Calculated properties

W4Se5Te3 (Pm)
functional: r²SCAN+D3(BJ)
hole effective mass m_h* harmonically averaged over directions: 1.044 m₀